Computed values

crystal; system; theory; remark; average length of the bonds undergoing the stretching vibration [Å]
amorphous SiO₂ with 4.1 OH/nm²; "band of the Si-O stretch of O bonded to Ru and Si (the higher in wavenumber of 2 such; one mode per cell) at the reacting site after the step O-H* + O-Ru(EtCp)* → (O)2Ru* + EtCpH (earlier: Ru(EtCp)(dmpd) binds at O-H and loses dmpd as Hdmpd; dmpd = 2,4-dimethylpentadienyl), lateral cell size 1.5 nm²"; rev-vdW-DF2; "one small patch, and a learned potential made the glass; the product may have lower forms"; 1.617